{"formula": "amorphous In-Ga-Zn oxide (In:Ga:Zn = 5:1:6)", "case": "O atom (neighbours In at 2.10 Å (which has 4 O), Zn at 2.14 Å (5 O), In at 2.16 Å (5 O), Zn at 2.24 Å (5 O)), defect-free, quenched sample 2", "xc": "r2SCAN ΔSCF", "remark": "not checked against measurements; a learned potential made the glass", "core-electron binding energy shift ΔCEBE of O 1s from the O mean in the defect-free film [eV]": 0.06}